r2SCAN+rVV10 predicts that the ligand transfer F* + AlCl3 → Cl* + AlFCl2, which hands Cl to a top Li atom (originally bonded to 5 F) on LiF(100) (1.18 nm² cell) has a length of the new Cl-Li bond in the product of 2.37 Å.